Computed values

- CuScTeO6 (space group P42nm): DFT (r2SCAN) d_NN(Te–O) 1.93 Å, d_NN(Cu–O) 2.00 Å, d_NN(Sc–O) 2.05 Å
- BeBrF (space group P21/c): r²SCAN+rVV10 computed electronic band gap 6.1 eV